DFT results

compound; symmetry; system; theory; remark; result
intermediate of the gas-phase protolysis Ti(N(CH3)2)3Cp + HI → Ti(N(CH3)2)2CpI + HN(CH3)2; -; singlet state, with the old Ti-N and the new H-N as its only reacting bonds; r2SCAN-D4//ωB97X-D3(BJ); not checked against measurements; relative enthalpy at 298 K (vs. separated reactants) -105.1 kJ mol⁻¹
wurtzite AlN; P63mc; Cr on Al's site, charge 0, spin 3/2, about Cs symmetry, nucleus: Al with 4 N at 1.89 to 1.90 Å, 3.11 Å from the atom with the most spin, mean of 2 alike; DD-PBE0 on HSE06 geometries; -; "²⁷Al quadrupolar coupling constant 2.04 MHz; N↑ − N↓ in the atom's Voronoi cell 0.007 electrons"
interfacial Nb in the Ru(0001)/β-Si3N4(0001) coincidence-lattice supercell; -; 1.58 nm² of interface per solute atom, surface cell ratio 25:3, relative rotation 30°, residual Si3N4 strain 2.6% / 2.6%; DFT (r2SCAN); "not checked against measurements; an idealized interface, with no sites tried inside the Si3N4; the fracture surfaces are metastable; includes a transfer of charge that parted faces wouldn't have"; free-surface segregation energy of a solute from a substitutional site in bulk Ru to the Si3N4 fracture surface (negative if bound) 0.46 eV
rearranged amorphous Si3N4 with F and NH; -; one impact of a neutral 35 eV Ar atom, impinging along the normal, aimed 0.1 Å from the highest Si, with the line 0.69 Å from an F atom 0.6 Å over the top and 0.10 Å from an Si atom 0.8 Å under the top, surface at 0 K, depths below the host's highest atom (above it negative); r2SCAN molecular dynamics; "the total energy wasn't well conserved; one trajectory, not a mean; a learned potential made the glass"; "ΔE_pot at 186.4 fs 17.12 eV; ΔE_pot at 510.2 fs 8.08 eV"